## PbSn2P3 (space group C2/m)
r²SCAN+rVV10 results
density: 5.61 g/cm³
energy above competing phases: 44 meV/atom
cohesive energy: 3.46 eV/atom
states at Fermi level: 0.03 per eV per atom

## Cs8Ta7SbF48 (space group R3)
r2SCAN meta-GGA results
net magnetic moment: 0.00 μB per atom